Within HSE, monoclinic NaBiO2 (C2/c) is found to have a calculated Eg^dir of 2.19 eV, a ρ of 6.92 g/cc and an energy above the convex hull of competing phases of -5 meV atom⁻¹.

Within r²SCAN, cubic CaNi3Mn4O12 (Im-3) is found to have a volume of 9.3 A^3/atom.